Relaxed structures from a DFT study of interstitial Ca at the 90° Shockley partial in Si (Fd-3m)

They can include metastable forms and reference structures, such as a clean host or a free molecule. Learned potentials proposed many of the starting structures, and made any amorphous part.

The defect in the dipole's cell (CaSi576, charge +2), relaxed in r2SCAN:
577
Lattice="18.8602 -18.9094 0.0129 21.0645 18.9094 -0.0214 0 0 15.3992" pbc="T T T"
Si 19.646 -16.148 0.019
Si 21.833 -15.346 0.02
Si 15.075 -12.994 0.015
Si 21.74 -12.989 0.013
Si 17.297 -12.201 0.017
Si 23.925 -12.162 0.012
Si 10.548 -9.866 0.018
Si 17.261 -9.837 0.012
Si 23.897 -9.82 0.008
Si 19.486 -9.054 0.011
Si 19.51 -6.696 0.011
Si 26.115 -6.706 -0.001
Si 28.348 -5.995 0.017
Si 8.261 -5.883 0.01
Si 15.067 -5.898 0.005
Si 21.737 -5.908 0.007
Si 21.825 -3.551 0.007
Si 15.162 -3.532 0.003
Si 3.687 -2.756 0.021
Si 17.434 -2.758 0.003
Si 24.056 -2.762 0.002
Si 17.72 -0.408 0.01
Si 1.092 0.4 0.031
Si 34.03 2.707 0.017
Si 7.34 2.791 0.001
Si 20.245 2.75 0.003
Si 13.74 2.894 0.016
Si 29.326 3.424 0.046
Si 15.948 3.604 0.006
Si 22.491 3.554 0.002
Si 36.24 3.552 0.007
Si 29.357 5.829 0.02
Si 16.015 5.938 0.009
Si 22.61 5.911 0.002
Si 31.609 6.64 0.001
Si 18.224 6.71 0.002
Si 24.853 6.687 0.004
Si 11.648 9.06 -0.01
Si 18.252 9.055 0.006
Si 24.891 9.052 0.002
Si 13.855 9.816 0.027
Si 20.458 9.85 -0.001
Si 27.128 9.83 0.014
Si 20.429 12.205 -0.002
Si 27.105 12.206 0.002
Si 16.038 12.925 -0.007
Si 22.636 12.997 -0.004
Si 22.545 15.355 -0.005
Si 18.128 16.133 -0.008
Si 28.434 -3.659 0.05
Si 3.356 -0.397 0.082
Si 7.63 0.428 0.071
Si 13.843 12.149 0.06
Si 30.763 -2.995 0.216
Si 13.341 0.613 0.262
Si 31.401 -0.648 0.785
Si 11.13 0.617 1.254
Si 33.533 -0.618 1.742
Si 11.717 -3.425 1.805
Si 10.575 2.868 1.759
Si 16.334 -16.143 1.946
Si 18.534 -15.341 1.946
Si 18.427 -12.985 1.939
Si 25.025 -12.959 1.923
Si 13.903 -12.254 1.939
Si 20.634 -12.196 1.937
Si 13.893 -9.861 1.93
Si 20.598 -9.84 1.932
Si 27.189 -9.821 1.908
Si 16.133 -9.063 1.939
Si 29.41 -9.105 1.928
Si 9.432 -9.041 1.943
Si 22.807 -9.042 1.934
Si 29.417 -6.784 1.947
Si 16.162 -6.687 1.941
Si 22.83 -6.691 1.93
Si 9.436 -6.636 1.93
Si 18.408 -5.909 1.937
Si 25.048 -5.91 1.926
Si 11.686 -5.824 1.869
Si 25.134 -3.556 1.916
Si 4.838 -3.534 1.95
Si 18.506 -3.546 1.94
Si 20.754 -2.753 1.932
Si 27.356 -2.774 1.949
Si 14.053 -2.702 1.907
Si 21 -0.4 1.92
Si 27.502 -0.371 1.93
Si 23.253 0.411 1.886
Si 37.727 0.408 1.921
Si 4.078 2.761 1.934
Si 16.959 2.755 1.936
Si 23.596 2.755 1.919
Si 32.75 3.385 1.934
Si 19.183 3.549 1.932
Si 25.887 3.513 1.923
Si 6.228 3.608 1.905
Si 12.709 3.729 1.92
Si 32.726 5.803 1.922
Si 19.293 5.903 1.929
Si 25.98 5.886 1.921
Si 12.734 6.036 1.93
Si 14.949 6.735 1.935
Si 21.515 6.702 1.927
Si 8.343 6.766 1.862
Si 28.268 9.031 1.936
Si 14.959 9.061 1.949
Si 21.556 9.061 1.927
Si 17.158 9.841 1.932
Si 23.78 9.851 1.925
Si 17.131 12.182 1.935
Si 23.759 12.214 1.924
Si 19.319 12.987 1.926
Si 25.982 13.01 1.927
Si 19.227 15.337 1.922
Si 21.409 16.145 1.919
Si 21.095 18.503 1.929
Si 31.622 -6.051 2.041
Si 33.82 -2.931 1.962
Si 7.061 -2.705 1.957
Si 14.52 -0.374 2.008
Si 4.484 0.415 2.002
Si 16.735 0.402 1.96
Si 30.399 2.644 2.027
Si 28.247 6.63 1.959
Si 6.796 -0.339 2.107
Si 31.657 -3.734 2.191
Si 29.836 0.329 2.331
Si 11.228 -0.342 3.46
Si 9.467 3.682 3.695
Si 26.089 -9.071 3.838
Si 12.777 -9.031 3.847
Si 26.091 -6.743 3.849
Si 12.79 -6.632 3.824
Si 21.843 -3.552 3.847
Si 24.073 -2.761 3.845
Si 10.658 -2.649 3.753
Si 24.258 -0.405 3.822
Si 36.616 -0.417 3.809
Si 26.461 0.418 3.834
Si 34.326 0.364 3.754
Si 34.002 2.721 3.841
Si 13.68 2.782 3.826
Si 36.226 3.542 3.84
Si 22.506 3.551 3.847
Si 22.621 5.913 3.847
Si 9.449 6.007 3.764
Si 24.867 6.695 3.844
Si 24.909 9.069 3.845
Si 27.149 12.253 3.846
Si 22.626 12.988 3.848
Si 22.527 15.343 3.845
Si 19.653 -16.144 3.871
Si 21.837 -15.34 3.871
Si 15.072 -13.003 3.86
Si 21.736 -12.99 3.862
Si 17.295 -12.209 3.862
Si 23.928 -12.194 3.857
Si 10.548 -9.87 3.863
Si 23.89 -9.851 3.855
Si 17.264 -9.846 3.859
Si 19.489 -9.06 3.857
Si 19.518 -6.701 3.855
Si 28.305 -6.038 3.852
Si 15.051 -5.871 3.864
Si 21.743 -5.906 3.854
Si 8.324 -5.803 3.864
Si 28.335 -3.728 3.859
Si 34.864 -3.632 3.919
Si 15.12 -3.494 3.869
Si 8.312 -3.388 3.854
Si 3.662 -2.765 3.866
Si 17.412 -2.744 3.866
Si 3.342 -0.405 3.872
Si 17.7 -0.394 3.923
Si 1.112 0.407 3.85
Si 13.422 0.425 3.899
Si 19.965 0.401 3.878
Si 26.978 2.732 3.878
Si 20.258 2.751 3.854
Si 7.294 2.893 3.857
Si 15.895 3.554 3.856
Si 29.358 5.822 3.911
Si 15.991 5.905 3.86
Si 31.611 6.635 3.855
Si 18.205 6.688 3.853
Si 11.642 6.769 3.852
Si 18.24 9.036 3.854
Si 11.642 9.088 3.863
Si 13.865 9.796 3.887
Si 20.446 9.839 3.853
Si 27.151 9.861 3.854
Si 13.862 12.114 3.933
Si 20.42 12.195 3.852
Si 16.038 12.937 3.875
Si 18.142 16.143 3.855
Si 29.327 3.42 3.977
Si 30.468 -2.874 4.056
Si 7.704 0.603 4.123
Si 29.897 -0.625 4.544
Si 9.906 0.607 5.123
Si 27.681 -0.62 5.519
Si 10.443 2.851 5.627
Si 11.707 -3.435 5.738
Si 33.421 -0.44 5.738
Si 37.726 0.403 5.726
Si 8.356 6.748 5.713
Si 16.31 -16.15 5.792
Si 18.517 -15.352 5.795
Si 18.417 -12.994 5.791
Si 25.023 -12.944 5.796
Si 13.945 -12.203 5.785
Si 20.625 -12.206 5.789
Si 20.587 -9.852 5.786
Si 13.916 -9.828 5.771
Si 27.194 -9.829 5.759
Si 22.795 -9.061 5.779
Si 29.398 -9.065 5.792
Si 9.431 -9.047 5.789
Si 16.152 -9.047 5.781
Si 16.178 -6.681 5.777
Si 22.813 -6.715 5.78
Si 29.399 -6.742 5.8
Si 9.434 -6.646 5.785
Si 18.423 -5.906 5.779
Si 25.024 -5.946 5.774
Si 11.68 -5.832 5.763
Si 4.824 -3.551 5.781
Si 25.082 -3.612 5.776
Si 18.526 -3.549 5.776
Si 27.29 -2.901 5.764
Si 20.777 -2.752 5.775
Si 33.716 -2.801 5.795
Si 7.031 -2.708 5.771
Si 14.012 -2.696 5.817
Si 21.043 -0.402 5.786
Si 4.322 0.409 5.823
Si 16.567 0.408 5.843
Si 23.279 0.411 5.771
Si 16.944 2.748 5.783
Si 4.081 2.773 5.784
Si 23.588 2.76 5.776
Si 19.177 3.543 5.775
Si 25.859 3.546 5.783
Si 32.864 3.517 5.793
Si 6.237 3.631 5.801
Si 12.655 3.583 5.754
Si 12.702 5.927 5.763
Si 19.291 5.9 5.776
Si 25.968 5.909 5.778
Si 32.787 5.888 5.777
Si 14.915 6.688 5.788
Si 21.516 6.694 5.773
Si 28.228 6.666 5.806
Si 14.943 9.026 5.809
Si 21.556 9.053 5.774
Si 28.26 9.052 5.784
Si 17.149 9.809 5.782
Si 23.78 9.841 5.771
Si 17.135 12.148 5.786
Si 23.755 12.204 5.769
Si 19.316 12.985 5.778
Si 25.976 12.994 5.77
Si 19.237 15.341 5.782
Si 21.42 16.148 5.775
Si 21.124 18.511 5.753
Si 31.606 -6.01 5.85
Si 31.592 -3.688 5.92
Si 6.529 -0.374 5.883
Si 14.25 -0.335 5.945
Si 30.64 2.685 5.889
Si 31.235 0.379 6.173
Si 9.813 -0.374 7.307
Si 26.757 0.345 7.511
Si 10.408 -2.681 7.596
Si 24.433 -0.41 7.632
Si 34.526 0.374 7.618
Si 9.463 3.676 7.586
Si 9.441 5.999 7.64
Si 19.647 -16.147 7.721
Si 21.834 -15.346 7.72
Si 15.075 -12.992 7.715
Si 21.74 -12.989 7.714
Si 17.297 -12.199 7.717
Si 23.924 -12.161 7.711
Si 10.55 -9.861 7.717
Si 17.262 -9.835 7.712
Si 23.898 -9.82 7.707
Si 12.786 -9.051 7.698
Si 19.488 -9.052 7.71
Si 26.106 -9.04 7.684
Si 12.813 -6.666 7.674
Si 19.516 -6.692 7.71
Si 26.126 -6.7 7.698
Si 8.262 -5.883 7.71
Si 15.069 -5.897 7.704
Si 21.744 -5.903 7.705
Si 28.338 -5.934 7.719
Si 28.388 -3.588 7.724
Si 34.818 -3.638 7.696
Si 8.187 -3.51 7.699
Si 15.164 -3.531 7.702
Si 21.844 -3.544 7.704
Si 3.691 -2.756 7.722
Si 17.437 -2.758 7.701
Si 24.077 -2.752 7.695
Si 17.717 -0.408 7.706
Si 36.735 -0.412 7.67
Si 1.098 0.401 7.737
Si 19.948 0.402 7.681
Si 20.247 2.75 7.701
Si 27.02 2.705 7.658
Si 34.024 2.709 7.717
Si 7.34 2.791 7.701
Si 13.738 2.893 7.715
Si 29.329 3.442 7.739
Si 15.947 3.602 7.706
Si 22.495 3.552 7.698
Si 36.233 3.554 7.708
Si 29.363 5.837 7.718
Si 16.015 5.935 7.71
Si 22.611 5.91 7.7
Si 31.611 6.648 7.7
Si 11.644 6.74 7.681
Si 18.224 6.708 7.703
Si 24.853 6.693 7.7
Si 11.644 9.063 7.689
Si 18.253 9.053 7.708
Si 24.892 9.056 7.701
Si 13.849 9.822 7.729
Si 27.13 9.829 7.712
Si 20.458 9.85 7.7
Si 20.431 12.204 7.7
Si 27.107 12.205 7.701
Si 16.026 12.937 7.694
Si 22.638 12.997 7.697
Si 22.55 15.355 7.698
Si 18.114 16.134 7.696
Si 3.36 -0.397 7.785
Si 7.631 0.428 7.771
Si 13.832 12.156 7.765
Si 30.599 -2.855 7.87
Si 13.338 0.612 7.961
Si 31.14 -0.611 8.362
Si 11.128 0.617 8.954
Si 33.344 -0.605 9.372
Si 11.718 -3.425 9.504
Si 27.606 -0.43 9.535
Si 23.263 0.4 9.532
Si 10.574 2.868 9.459
Si 16.331 -16.144 9.644
Si 18.531 -15.342 9.645
Si 18.426 -12.986 9.639
Si 25.025 -12.959 9.622
Si 13.901 -12.252 9.639
Si 20.633 -12.197 9.636
Si 13.893 -9.86 9.63
Si 20.597 -9.841 9.632
Si 27.186 -9.82 9.605
Si 16.133 -9.062 9.639
Si 29.404 -9.098 9.625
Si 9.432 -9.04 9.643
Si 22.805 -9.043 9.633
Si 29.403 -6.777 9.628
Si 16.164 -6.686 9.64
Si 22.83 -6.693 9.629
Si 9.436 -6.635 9.63
Si 18.41 -5.909 9.635
Si 25.046 -5.912 9.621
Si 11.687 -5.824 9.569
Si 25.132 -3.56 9.62
Si 18.511 -3.546 9.638
Si 33.753 -2.895 9.636
Si 20.761 -2.753 9.625
Si 27.346 -2.785 9.645
Si 14.053 -2.702 9.606
Si 21.005 -0.4 9.597
Si 37.721 0.406 9.616
Si 23.603 2.747 9.61
Si 4.079 2.761 9.634
Si 16.959 2.754 9.635
Si 32.742 3.391 9.632
Si 19.183 3.548 9.629
Si 25.895 3.516 9.594
Si 6.229 3.609 9.605
Si 12.708 3.729 9.62
Si 32.724 5.806 9.621
Si 19.294 5.902 9.628
Si 25.981 5.888 9.611
Si 12.734 6.036 9.628
Si 14.949 6.733 9.633
Si 21.516 6.702 9.624
Si 8.342 6.767 9.561
Si 28.268 9.032 9.637
Si 14.959 9.059 9.644
Si 21.557 9.06 9.626
Si 17.156 9.843 9.63
Si 23.78 9.852 9.624
Si 17.128 12.185 9.628
Si 23.761 12.215 9.624
Si 19.317 12.988 9.624
Si 25.984 13.008 9.627
Si 19.225 15.337 9.616
Si 21.408 16.145 9.617
Si 21.091 18.503 9.628
Si 31.594 -6.013 9.727
Si 4.842 -3.535 9.65
Si 7.063 -2.705 9.657
Si 14.518 -0.374 9.706
Si 4.489 0.416 9.702
Si 16.732 0.401 9.655
Si 30.39 2.665 9.723
Si 28.248 6.632 9.657
Si 31.579 -3.686 9.802
Si 6.799 -0.339 9.807
Si 29.794 0.368 9.996
Si 11.229 -0.342 11.161
Si 26.384 0.456 11.301
Si 34.272 0.341 11.377
Si 9.467 3.683 11.394
Si 26.089 -9.071 11.537
Si 12.777 -9.031 11.547
Si 26.09 -6.742 11.546
Si 12.79 -6.632 11.524
Si 28.305 -6.043 11.547
Si 28.332 -3.732 11.549
Si 21.839 -3.554 11.549
Si 24.068 -2.763 11.541
Si 10.659 -2.649 11.453
Si 24.212 -0.405 11.491
Si 36.584 -0.418 11.485
Si 1.115 0.407 11.544
Si 20.257 2.75 11.55
Si 33.993 2.705 11.531
Si 13.68 2.782 11.526
Si 22.506 3.55 11.534
Si 36.218 3.535 11.538
Si 22.622 5.912 11.543
Si 9.449 6.007 11.462
Si 24.867 6.695 11.535
Si 11.642 6.769 11.55
Si 18.241 9.036 11.55
Si 24.909 9.069 11.543
Si 20.42 12.194 11.548
Si 27.15 12.253 11.547
Si 22.626 12.987 11.546
Si 22.528 15.342 11.541
Si 18.127 16.145 11.539
Si 19.653 -16.144 11.569
Si 21.838 -15.34 11.57
Si 15.067 -13.009 11.558
Si 21.736 -12.99 11.562
Si 17.291 -12.213 11.561
Si 23.928 -12.194 11.556
Si 10.548 -9.869 11.563
Si 23.889 -9.851 11.554
Si 17.262 -9.848 11.558
Si 19.487 -9.062 11.557
Si 19.516 -6.703 11.555
Si 15.051 -5.871 11.562
Si 21.74 -5.908 11.552
Si 8.325 -5.803 11.564
Si 34.841 -3.621 11.572
Si 15.12 -3.494 11.568
Si 8.313 -3.389 11.555
Si 3.663 -2.766 11.564
Si 17.412 -2.745 11.563
Si 3.344 -0.405 11.569
Si 17.7 -0.395 11.616
Si 13.424 0.425 11.599
Si 19.964 0.4 11.558
Si 26.971 2.743 11.557
Si 7.294 2.893 11.556
Si 15.896 3.553 11.555
Si 29.355 5.827 11.615
Si 15.991 5.904 11.558
Si 31.609 6.636 11.554
Si 18.205 6.687 11.551
Si 11.642 9.088 11.554
Si 13.861 9.803 11.575
Si 20.447 9.839 11.551
Si 27.151 9.861 11.554
Si 13.856 12.122 11.601
Si 16.031 12.947 11.562
Si 30.457 -2.852 11.736
Si 29.323 3.425 11.673
Si 7.705 0.604 11.823
Si 29.872 -0.587 12.209
Si 9.907 0.608 12.824
Si 27.441 -0.58 13.026
Si 10.444 2.852 13.327
Si 11.708 -3.435 13.438
Si 33.464 -0.463 13.41
Si 23.243 0.423 13.443
Si 37.721 0.4 13.398
Si 8.357 6.745 13.412
Si 21.121 18.511 13.441
Si 16.309 -16.153 13.486
Si 18.516 -15.353 13.493
Si 18.416 -12.995 13.489
Si 25.023 -12.945 13.495
Si 13.944 -12.206 13.484
Si 20.625 -12.207 13.488
Si 20.586 -9.852 13.485
Si 13.914 -9.83 13.47
Si 27.194 -9.831 13.456
Si 22.795 -9.062 13.478
Si 29.402 -9.077 13.49
Si 9.43 -9.047 13.49
Si 16.15 -9.049 13.481
Si 29.41 -6.755 13.481
Si 16.176 -6.682 13.477
Si 22.808 -6.716 13.48
Si 9.434 -6.646 13.486
Si 31.619 -6.031 13.535
Si 18.42 -5.908 13.479
Si 25.021 -5.949 13.472
Si 11.681 -5.832 13.463
Si 4.823 -3.551 13.481
Si 25.071 -3.613 13.486
Si 18.52 -3.55 13.476
Si 27.288 -2.911 13.455
Si 20.768 -2.753 13.473
Si 33.739 -2.821 13.484
Si 7.031 -2.708 13.471
Si 14.013 -2.696 13.516
Si 21.02 -0.402 13.476
Si 4.322 0.409 13.522
Si 16.574 0.407 13.542
Si 16.946 2.748 13.482
Si 4.081 2.773 13.483
Si 23.575 2.767 13.472
Si 19.179 3.541 13.473
Si 32.871 3.512 13.49
Si 6.237 3.63 13.5
Si 12.656 3.583 13.453
Si 25.845 3.552 13.462
Si 12.703 5.928 13.461
Si 19.291 5.899 13.475
Si 25.964 5.913 13.471
Si 32.786 5.886 13.476
Si 14.915 6.691 13.484
Si 21.517 6.693 13.47
Si 28.225 6.667 13.507
Si 14.942 9.03 13.499
Si 21.556 9.052 13.473
Si 28.259 9.053 13.487
Si 17.149 9.811 13.476
Si 23.78 9.838 13.471
Si 17.133 12.151 13.472
Si 23.754 12.202 13.468
Si 19.315 12.985 13.472
Si 25.975 12.994 13.47
Si 19.231 15.342 13.466
Si 21.416 16.148 13.467
Si 31.618 -3.711 13.567
Si 6.529 -0.374 13.583
Si 14.254 -0.334 13.645
Si 30.643 2.684 13.59
Si 31.306 0.38 13.864
Si 9.813 -0.374 15.007
Ca 29.011 -0.91 15.101
Si 26.545 0.414 15.22
Si 10.408 -2.681 15.295
Si 24.307 -0.412 15.343
Si 34.563 0.376 15.295
Si 9.464 3.676 15.286
Si 9.441 5.998 15.34
Si 12.784 -9.054 15.397
Si 26.108 -9.047 15.384
Si 12.812 -6.668 15.374
Si 34.839 -3.651 15.39
Si 8.186 -3.51 15.398
Si 36.766 -0.411 15.358
Si 19.954 0.402 15.39
Si 26.986 2.741 15.36
Si 11.646 6.737 15.381
